First-principles data

We ran rVV10 on a two-dimensional crystal of monoclinic cupric sulfate (CuSO4) [P21/m, #11] (3-layer) (remark: not the ground state) and found that its average electron effective mass is 4.91 m_e.